Q: What does LAK with a full core hole on r2SCAN geometries give for an O atom (neighbours Ga at 1.89 Å (which has 6 O), In at 2.11 Å (5 O), In at 2.26 Å (4 O); 2.88 Å from the defect) at an O vacancy (charge 0; the missing O was bonded to 2 In and 1 Ga; nearest metals Ga at 1.7 Å, In at 1.9 Å, In at 2.7 Å, In at 3.5 Å and In at 3.6 Å) in amorphous InGaZnO4 (a-InGaZnO4) (spectrum broadened by 1 eV, photon energies calibrated using the experimental ZnO peak) (remark: such values missed their lab check; a learned potential made the glass)?
A: The oxygen K-edge XAS onset (0.25 Mb cross-section threshold) is 530.86 eV, the normalized first moment of the O K-edge XAS spectrum over 528–548 eV is 538.34 eV, the energy of the 1st of 4 peaks in the oxygen K-edge X-ray absorption spectrum is 531.9 eV, the O K-edge absorption peak energy (2nd of 4 peaks) is 534.5 eV, the energy position of peak 3 of 4 in the O K-edge absorption spectrum is 538.3 eV and the O K-edge XANES peak energy (peak 4 of 4) is 540.7 eV.